According to PBEsol, Y2NbVO8 (#119) has a formation energy referenced to the I41/amd phases of YVO4 and YNbO4 of 1.179 meV atom⁻¹.